| crystal | case | theory | remark | ΔE‡ relative to the adsorbed reactants [eV] | ΔETS (vs. separated reactants) [eV] | transition-state energy relative to the adsorbed products [eV] | overall ΔE‡ including the desorption step (greatest rise from any state to any that follows it) [eV] |
|---|---|---|---|---|---|---|---|
| α-cristobalite SiO2(101) with 4.9 single silanols per nm² | reaction O-SiHCl2* + H2O2 → O-SiCl2(OH)* + H2O (oxidant's insertion; following O-H* + SiHCl3 → O-SiHCl2* + HCl; the grafted Si is bonded to one O of the surface), 1.63 nm² cell | HSE06-D3(BJ)//r2SCAN+rVV10 | not checked against measurements; a lower path may exist | 1.32 | 0.63 | 5.66 | 1.32 |